Calculated properties

With r2SCAN+rVV10, we obtain for rhombohedral Bi8Se9 (space group R-3m, No. 166) (remark: without LO-TO splitting) a highest-frequency Γ mode without LO–TO splitting of 178 cm^-1. Calculations on monoclinic HfPN3 (space group C2/c, No. 15) with DFT-r2SCAN yield a r.m.s. amplitude of vibration of hafnium parallel to the a axis at 298 K of 0.069 Å, a root-mean-square displacement of hafnium atoms along b at 298 K of 0.056 Å, an rms thermal displacement of Hf atoms parallel to c at 298 K of 0.055 Å, a r.m.s. amplitude of vibration of phosphorus parallel to the a axis at 298 K of 0.049 Å, a root-mean-square displacement of phosphorus atoms along b at 298 K of 0.054 Å and an rms thermal displacement of P atoms parallel to c at 298 K of 0.051 Å. With HSE06 + SOC, we obtain for p-type conduction in trigonal W2MoS6 (space group P3m1, No. 156) a 600 K Seebeck coefficient when doped to 1e+18 carriers per cubic centimeter of 536 uV/K, a 600 K Seebeck coefficient when doped to 1e+19 carriers per cubic centimeter of 339 uV/K, a 600 K Seebeck coefficient when doped to 1e+20 carriers per cubic centimeter of 153 uV/K and a 600 K Seebeck coefficient when doped to 1e+21 carriers per cubic centimeter of 61 uV/K. Calculations on CdZn4Te5 (space group P3m1) with r2SCAN and r2SCAN+rVV10 (remark: signs depend on the cell's orientation) yield a linear electrooptic coefficient r33 (ionic term) of -0.30 pm/V, a linear electrooptic coefficient r13 (ionic term) of 0.29 pm/V, a linear electrooptic coefficient r51 (ionic term) of 0.29 pm/V and a linear electrooptic coefficient r22 (ionic term) of -0.07 pm/V. Calculations on monoclinic Ca2LaSbO6 (space group Pc, No. 7) with DFT-r2SCAN (remark: signs depend on the cell's orientation) yield a piezoelectric strain tensor component d31 of -1.9 pC/N, a piezoelectric strain tensor component d32 of 2.3 pC/N, a piezoelectric strain tensor component d33 of -0.2 pC/N and a piezoelectric strain tensor component d35 of 4.8 pC/N. With DFT-r2SCAN, we obtain for tetragonal Zn4O3S (space group I-42m, No. 121) a maximum longitudinal piezoelectric coefficient e_33* of 0.74 C m⁻², a largest longitudinal piezoelectric charge coefficient of 6.1 pC/N, a maximum shear piezoelectric coefficient d of 10.7 pC/N, a magnitude of the hydrostatic piezoelectric strain constant of 0.0 pC/N, a largest longitudinal piezoelectric voltage constant of 65.3 mV m/N and a maximum piezoelectric coupling k² for the thickness mode of 3.0 %. With DFT-r2SCAN, we obtain for LaTiGe3 (space group P63/mmc) a pressure coefficient of the highest-frequency mode of 7.2 cm-1/GPa, a −∂ln ν/∂ln V for the topmost phonon mode of 2.39, a minimum mode Grüneisen parameter for frequencies at or above 50 cm-1 of 0.8 and a B_0 of 96 GPa. Calculations on p-type conduction in monoclinic Ba(N3)2 (space group P2_1/m, No. 11) with r2SCAN + SOC (remark: The holes are so heavy that they may hop rather than move in bands, which the calculation assumes) yield a (PF/τ)_max (300 K) of 6.1 ×10¹⁰ W/(m K² s), a (PF/τ)_max (600 K) of 11 ×10¹⁰ W/(m K² s) and a (PF/τ)_max (900 K) of 13 ×10¹⁰ W/(m K² s). Calculations on hexagonal CmHBr2 (space group P6_3/mmc, No. 194) (at 600 K) with r2SCAN+rVV10 yield a median v_g of heat-carrying phonons along the κ_max direction of 1.8 km s⁻¹ and a median lifetime of heat-carrying phonons along the direction of highest thermal conductivity of 8.0 ps. Calculations on p-type conduction in rhombohedral Sr2Ti7O16 (space group R-3, No. 148) with r2SCAN + SOC yield a 300 K Seebeck coefficient when doped to 1e+18 carriers per cubic centimeter of 714 uV/K, a 300 K Seebeck coefficient when doped to 1e+19 carriers per cubic centimeter of 516 uV/K, a 300 K Seebeck coefficient when doped to 1e+20 carriers per cubic centimeter of 321 uV/K and a 300 K Seebeck coefficient when doped to 1e+21 carriers per cubic centimeter of 146 uV/K. Calculations on monoclinic Cu2SiS3 with DFT-r2SCAN (remark: signs depend on the cell's orientation) yield a piezoelectric strain tensor component d31 of -0.4 pC/N, a piezoelectric strain tensor component d32 of 0.4 pC/N, a piezoelectric strain tensor component d33 of -0.8 pC/N and a piezoelectric strain tensor component d35 of -0.8 pC/N. With r2SCAN+rVV10, we obtain for Ba2ZnSbN (space group P21/m) a Ba RMS displacement per axis at 0 K of 0.040 Å, a Zn RMS displacement per axis at 0 K of 0.046 Å, a Sb RMS displacement per axis at 0 K of 0.040 Å and a N RMS displacement per axis at 0 K of 0.070 Å. With DFT-r2SCAN, we obtain for cubic TiFeRuGe (space group F-43m, No. 216) (at 600 K) a phonon thermal conductivity of 12 W/mK, an isotope-pure lattice thermal conductivity (LTC) of 12 W/mK, a phonon thermal conductivity κ_ph in grains of size 100 nm of 9.1 W/mK, a phonon thermal diffusivity of 3.7 mm²/s, a heat capacity at constant volume (C_v) of 3.13 MJ/(m³ K) and a specific-heat-weighted anharmonic phonon linewidth in percent of frequency of 0.58. Calculations on tetragonal YTeF (space group P4/nmm, No. 129) with r2SCAN+rVV10 yield an average phonon frequency of the Y atoms of 139 cm^-1, an average phonon frequency of the Te atoms of 117 cm^-1 and an average phonon frequency of the F atoms of 231 cm^-1. With DFT-r2SCAN, we obtain for trigonal SrBiSbO6 (space group P-31c, No. 163) (at 300 K) a cubic anharmonic force as a percentage of the harmonic force at classical thermal displacements of 14, a percentage share of four-phonon interactions in the scattering of heat-conducting phonons of 4 and a percentage contribution of tunneling to thermal conductivity of 3. With DFT-r2SCAN, we obtain for monoclinic Ca5Si2N6 (space group C2/m, No. 12) (at 600 K) a median mean free path of heat-carrying phonons of 0.97 nm, a median v_g of heat-carrying phonons of 2.4 km s⁻¹ and a median phonon lifetime (heat-carrying modes) of 0.47 ps.